First-principles data

Task: estimate the TASK on r2SCAN geometries result for Ge-doped ZnO (P63mc, 2.08% of Zn sites substituted, 8.8×10²⁰ cm⁻³) (ordered neutral dopants, r2SCAN lattice parameters of the pristine host, site symmetry 3m, spin-orbit coupling neglected) (remark: the same calculation in HSE06 missed its lab check).
Answer: cc component of the optical mass tensor for undoped host bands rigidly filled to the same electron density 0.491 m_e and optical effective mass perpendicular to the c axis (undoped host, rigid bands, same electron concentration) 0.513 m_e